DFT results

calcite-type AlBO3 [R-3c] by DFT-r2SCAN => frequency of the strongest IR mode 1259 cm⁻¹, maximum IR mode intensity 2150 km/mol, total infrared intensity 4520 km/mol, maximum polar LO phonon wavenumber 1452 cm⁻¹